Calculated properties

The (11-1) surface of CuGeAsS (Cc) was studied in r²SCAN (remark: may be polar), where its surface energy per unit area equals 0.6 J/m2.
Within r2SCAN+rVV10, the cubic Li2PdSb (331) surface (Fm-3m) is found to have a surface energy per unit area of 0.7 J/m2.
the orthorhombic BaGeO3 (001) surface was studied in r²SCAN, where its surface energy per unit area equals 0.4 J/m2.
Within r2SCAN+rVV10, the corundum-type Ti2O3 (0001) surface is found to have a surface energy per unit area of 2.1 J/m2.
Within r2SCAN+rVV10, the cubic ordered Hg0.25Cd0.75Se (110) surface (P-43m) is found to have a surface energy per unit area of 0.4 J/m2.
Within r²SCAN, the orthorhombic Hf3FeN (130) surface (Cmcm) is found to have a surface energy per unit area of 2.0 J/m2.
the hexagonal Ca2Pt8P (10-11) surface (P-6m2) was studied in r²SCAN, where its surface energy per unit area equals 1.3 J/m2.
Within r²SCAN, the (310) surface of Cd2ZnO3 (Cmc21) is found to have a surface energy per unit area of 1.0 J/m2.
Within r2SCAN+rVV10, the cubic EuPd3B (221) surface (Pm-3m) is found to have a surface energy per unit area of 1.4 J/m2.
Within r²SCAN, the orthorhombic Cu3VSe2S2 (201) surface (Cmm2) (remark: may be polar) is found to have a surface energy per unit area of 0.6 J/m2.
Within r²SCAN, the rhombohedral SrAl2As2O7 (10-11) surface (R32) is found to have a surface energy per unit area of 0.8 J/m2.
the monoclinic ordered Cu2Hg0.6Cd0.4SnS4 (001) surface (C2) was studied in r²SCAN, where its surface energy per unit area equals 0.4 J/m2.
the tetragonal TaMn2Pt9 (111) surface (P4/mmm) was studied in r²SCAN, where its surface energy per unit area equals 2.2 J/m2.
Within r²SCAN, the tetragonal Mo2Si (312) surface (I4/mcm) is found to have a surface energy per unit area of 2.6 J/m2.
Within r2SCAN+rVV10, the orthorhombic ThTcGe2 (100) surface (Pnma) is found to have a surface energy per unit area of 1.7 J/m2.
The (100) surface of Ba2ScPaO6 (Fm-3m) was studied in r²SCAN, where its surface energy per unit area equals 1.0 J/m2.
the L21 Fe2TaGa (331) surface was studied in r²SCAN, where its surface energy per unit area equals 2.4 J/m2.
Within r²SCAN, the monoclinic Ba3In2(AsO4)4 (102) surface (P21/c) is found to have a surface energy per unit area of 0.8 J/m2.
Within r²SCAN, the tetragonal Nb3Mo2Ru (213) surface (P4/mmm) is found to have a surface energy per unit area of 2.9 J/m2.
Within r2SCAN+rVV10, the tetragonal BaCuSb2 (101) surface (P4/nmm) is found to have a surface energy per unit area of 0.6 J/m2.
Within r²SCAN, the orthorhombic DyPdSn (101) surface (Pnma) is found to have a surface energy per unit area of 1.1 J/m2.
The (100) surface of La32PN31 (Pm-3m) was studied in r²SCAN, where its surface energy per unit area equals 0.6 J/m2.
the hexagonal Sc2NiSi3 (20-21) surface (P6/mmm) (spin polarisation off) was studied in r²SCAN, where its surface energy per unit area equals 1.3 J/m2.
Within r2SCAN+rVV10, the yellow-phase CsSnI3 (100) surface (Pnma) is found to have a surface energy per unit area of 0.2 J/m2.